First-principles data

Crystal; Space group; System; Theory; Remark; Theoretical energy band gap [eV]; observed
rhombohedral Pt2S3 (platinum sesquisulfide); R-3m, #166; under 4.5 GPa pressure; MVS; -; 0.0; -
hexagonal WMoN4; P-6m2, #187; +3% (11-20) biaxial strain; PBE0; doubtful: the step to a band edge, which was taken from another method's bands, may not hold here; 2.0; -
monoclinic C4H4N8O2; P2_1/c, #14; under 4.5 GPa pressure; r2SCAN+D3(BJ); -; 2.2; -
tetragonal Pd4Si; P4/nmm, #129; -; HSE06; -; 0.0; -
trigonal CdYCsCl6; P312, #149; using the CsScCdCl6 cell parameters; AM05; -; 4.3; -
Mg4LaAl3; P4/mmm; -3% biaxial strain in the (100) plane; revTPSS; -; 0.0; -
rhombohedral Mn2Ag2NiO6; R3, #146; -; rMS-RPBEl; -; 1.4; -
orthorhombic Pu (plutonium); Fddd, #70; +3.6% (010) biaxial strain; PBEsol; -; 0.0; unstrained Pu (γ, orthorhombic, Fddd): band gap 0 eV (metallic, no gap)